- the aqueous cleavage of the Si-Br bond of Si(SiH3)3-Br (a cluster model of silicon after a halogen's etch) by OH⁻, 1 further explicit water, etchant at 1 mol/L, direct path with no adduct: ωB97M-V/SMD//B3LYP-D4 (remark: this method missed its lab check; no saddle was found, so a constrained structure stands in for it; in ωB97M-V/SMD it lies below a neighboring minimum, so is no barrier from that side; with so few waters the separated reactants lie too high, so the etchant seems too reactive) Gibbs energy of the transition state relative to the separated reactants (Si-O forms, Si-Br breaks and H transfer, 25 °C) 27.2 kJ/mol
- aqueous-phase rupture of the Zr–N linkage in ZrF₃-NHZr(OH)₃, a molecular model of surface-oxidised zirconium nitride, by water alone, hydrolysis in pure water, 3 additional explicit water molecules: LC-ωPBE-D3(BJ)/SMD//B3LYP-D4 (remark: this method missed its lab check; includes the metal's uptake of water; the metal may hold too few waters; forms with a further bridge, which can be much lower, were left out) Gibbs energy of the transition state relative to the separated reactants (Zr-N breaks, 25 °C) -116.7 kJ/mol